Calculated properties

According to hybrid DFT (HSE06), VRe (P21/m) has a calculated band gap Eg of 0.00 eV.